DFT results

Task: estimate the HSE06 result for KO3Pd2 (R-3m, no. 166) (carriers: holes).
Answer: non-SOC HSE06 hole mass mh along the lowest-mass direction 1.58 m₀, assured HSE06 hole DOS effective mass without spin-orbit coupling 4.97 m₀, hole Fermi surface complexity factor (HSE06, no SOC) 5.1, assured Nv*K* for holes (HSE06, no SOC) 4.0 and min[EVB(k) − E_(VB−1)(k)] near the VBM (HSE06, SOC neglected) 0.00 eV